Simulation summary

r2SCAN+rVV10 predicts that cubic ThRh<sub>3</sub>(100) on a tetragonal MoB(001) substrate has a separation work of 4.81 J/m2, a minimum distance across the interface d<sub>min</sub> of 2.05 Å and a work function difference (film minus the substrate) of 0.158 eV. r2SCAN+rVV10 with HSE06 band edges gives the trigonal SrZn<sub>2</sub>As<sub>2</sub>(0001)/trigonal MgI<sub>2</sub>(0001) heterointerface a band offset VBM(film) − VBM(substrate) of 3.00 eV and a band offset CBM(film) − CBM(substrate) of -0.0502 eV. r2SCAN+rVV10 predicts that Fm-3m Al(100) on P42/nmc HfO2(100), fit 4 has a minimum distance across the interface d<sub>min</sub> of 1.86 Å and an interface dipole potential of 1.99 eV. r2SCAN+rVV10 gives tetragonal BaTiO<sub>3</sub>(110) on a cubic ZrO<sub>2</sub>(110) substrate a separation work of 1.84 J/m2, a minimum distance across the interface d<sub>min</sub> of 1.93 Å and an interface dipole potential of 0.0804 eV. r2SCAN+rVV10 gives cubic Bi<sub>12</sub>SiO<sub>20</sub>(100) on a tetragonal CaMoO<sub>4</sub>(001) substrate a separation work of 0.686 J/m2, a minimum distance across the interface d<sub>min</sub> of 2.30 Å and an interface dipole potential of -0.840 eV. DFT-r2SCAN gives the HfO<sub>2</sub>/Pd<sub>3</sub>Ca interface (remark: a learned potential made the glass; this method failed a lab check: effective work function on HfO₂) an effective workfunction Φ<sub>eff</sub> of 4.00 eV. r2SCAN+rVV10 gives Fm-3m ZrN(100) on Fm-3m CaTe(100) (remark: this method failed a lab check: work of separation) a separation work of 0.587 J/m2. r2SCAN+rVV10 with HSE06 band edges gives MoTe<sub>2</sub> monolayer/TaSe<sub>2</sub> (remark: this method failed a lab check: a barrier's change between two contacts, against spectra) a Schottky barrier to the conduction band of 1.35 eV and a Schottky barrier to the valence band of 0.0255 eV. r2SCAN+rVV10 predicts that cubic Ni<sub>3</sub>Si(100) on a cubic SnTe(100) substrate (remark: this method failed a lab check: work of separation) has a separation work of 2.30 J/m2. r2SCAN+rVV10 with HSE06 band edges predicts that the rhombohedral KSmS<sub>2</sub>(10-14)/cubic Sr<sub>3</sub>BiN(110) heterointerface (remark: 4f levels left out) has a band offset VBM(film) − VBM(substrate) of -2.79 eV and a band offset CBM(film) − CBM(substrate) of -0.426 eV. r2SCAN+rVV10 with HSE06 band edges gives Fm-3m Pt(111) on P-3m1 SnSe2(0001) (remark: this method failed a lab check: a barrier's change between two metals on one substrate) a Schottky barrier to the conduction band of 0.149 eV and a Schottky barrier to the valence band of 1.12 eV. r2SCAN+rVV10 with HSE06 band edges predicts that the tetragonal Y<sub>2</sub>BiO<sub>2</sub>(001)/trigonal Ce<sub>2</sub>N<sub>2</sub>Se(01-11) contact (remark: this method failed a lab check: a barrier's change between two metals on one substrate) has a Schottky barrier to the conduction band of 0.530 eV and a Schottky barrier to the valence band of 1.34 eV. r2SCAN+rVV10 with HSE06 band edges predicts that F-43m BN(110) on Fm-3m PbSe(110) has a band offset VBM(film) − VBM(substrate) of -2.40 eV and a band offset CBM(film) − CBM(substrate) of 3.08 eV. r2SCAN+rVV10 gives tetragonal HfO<sub>2</sub>(101) on a trigonal Ge<sub>2</sub>Sb<sub>2</sub>Te<sub>5</sub>(0001) substrate a separation work of 0.408 J/m2, a minimum distance across the interface d<sub>min</sub> of 2.92 Å and an interface dipole potential of 0.234 eV. r2SCAN+rVV10 with HSE06 band edges predicts that the trigonal InSiTe<sub>3</sub>(0001)/orthorhombic CaSO<sub>4</sub>(100) heterointerface has a band offset VBM(film) − VBM(substrate) of 3.45 eV and a band offset CBM(film) − CBM(substrate) of -3.90 eV. r2SCAN+rVV10 predicts that R-3m Bi2Se3(0001) on I4/mcm CsN3(110) has a separation work of 0.118 J/m2, a minimum distance across the interface d<sub>min</sub> of 3.69 Å and an interface dipole potential of 0.842 eV.